HSE06 hybrid DFT predicts that monoclinic BaTa2Se5S in Cm has a theoretical density of 5.687 g/cc, an average distance from each atom to its closest neighbor of 2.518 angstrom, a unit-cell parameter a of 12.29 angstrom, a unit cell dimension b of 4.829 angstrom, a lattice parameter c of 9.772 angstrom and a conventional unit cell angle β of 111.1 deg.
r2SCAN meta-GGA gives the V_Na^0 defect in trigonal Na2ZrF6 (sodium hexafluorozirconate(IV)) in P-31m (27-atom supercell) a total spin moment ms of the cell of 1 μB and a maximum site-projected spin moment of 0.168 μB.
r2SCAN meta-GGA gives a (110)-oriented surface of orthorhombic RuFeIr4 in Pmmm (thickness t = 4.4 Å) a theoretical energy band gap of 0.0 eV.
r2SCAN meta-GGA predicts that monoclinic K2NbCl2Br4 in C2/m has a DOS within ~0.2 eV of EF of 1.050 states/eV per atom.
DFT (PBEsol) gives Ti substituting for Sc in ScNi2Ga in Fm-3m (1 in 8) a DOS within ~0.4 eV of EF of 0.654 states/eV per atom.
HSE06 hybrid DFT gives tetragonal Ag2Sn in I4/mmm a theoretical energy band gap of 0.0 eV.
r2SCAN meta-GGA gives the H_i^0 defect in tetragonal Sr2Rh3PdGe4 in P-4m2 (30-atom supercell) a maximum displacement of a host atom from its unrelaxed position of 0.151 angstrom.
r2SCAN+D3(BJ) predicts that the W_Mo defect (site 3 of 4) in triclinic TaMo4Se10 in P1 (1/8 substitution) has a DOS within ~0.4 eV of EF of 0.345 states/eV per atom.
PBEsol+SOC gives tetragonal TaCo2Ni in I-4m2 a magnetic moment of 0.4 μB per atom.
r2SCAN meta-GGA predicts that MnCr2O8 in P-3 (remark: doubtful) has a direction-averaged hole mass mh (harmonic mean) of 4.009 m0.
RS-DDH gives Mo substituting for Al in ScAlO3 perovskite in Pnma (1 in 8) a theoretical widest band gap in the vicinity of the Fermi level of 3.678 eV, a theoretical energy gap between occupied and unoccupied states of 3.678 eV, a total spin moment ms of the cell of 3 μB and a maximum site-projected spin moment of 1.779 μB.
vdW-DF3-opt1 gives monoclinic ordered Sr0.5Ca0.5O2 in C2/m a me* of 0.70 m0.
r2SCAN meta-GGA predicts that a (100)-oriented surface of orthorhombic Mg3SSe2 in Immm (thickness t = 9.5 Å) has a surface formation energy of 0.9 J/m2.
DFT (PBEsol) predicts that a (10-10)-oriented surface of rhombohedral La4AuAg2Ga in R-3m (thickness t = 4.6 Å) (remark: doubtful) has a DOS within ~0.2 eV of EF of 1.285 states/eV per atom.
DD-RSH-CAM gives trigonal ordered ZnSe0.125Te0.875 in P3m1 a theoretical widest band gap in the vicinity of the Fermi level of 2.021 eV and a theoretical energy gap between occupied and unoccupied states of 2.021 eV.
HSE06 hybrid DFT gives monoclinic SrGa4O7 in C2/c a theoretical widest band gap in the vicinity of the Fermi level of 4.338 eV and a theoretical energy gap between occupied and unoccupied states of 4.338 eV.